Computed values

formula & space group & case & method & remark & result \\
\hline
hexagonal Hg2 Na1 & P6/mmm & r2SCAN structure & PBEsol + Boltzmann transport with a constant relaxation time & the same calculation in r2SCAN missed its lab check on Hall coefficients for a constant mean free path; the lattice has imaginary phonons at 295 K in one or more functionals; a component's sign depends on the scattering that is assumed & normal Hall coefficient at 295 K (low field along a, negative for n-type conduction) -0.673 ×10⁻¹⁰ m³/C; low-field ordinary Hall coeff. (295 K, B ∥ c, n-type negative) -0.161 ×10⁻¹⁰ m³/C; orientationally averaged weak-field ordinary Hall coefficient at 295 K -0.502 ×10⁻¹⁰ m³/C \\
orthorhombic Lu1 Zn2 & Imma & r2SCAN structure, axes a < b < c & PBEsol + Boltzmann transport with a constant relaxation time & the same calculation in r2SCAN missed its lab check on Hall coefficients for a constant mean free path & normal Hall coefficient at 295 K (low field along a, negative for n-type conduction) -1.57 ×10⁻¹⁰ m³/C; weak-field ordinary Hall coefficient at 295 K with the magnetic field along the b axis 5.27 ×10⁻¹⁰ m³/C; low-field ordinary Hall coeff. (295 K, B ∥ c, n-type negative) 1.12 ×10⁻¹⁰ m³/C; orientationally averaged weak-field ordinary Hall coefficient at 295 K 1.60 ×10⁻¹⁰ m³/C \\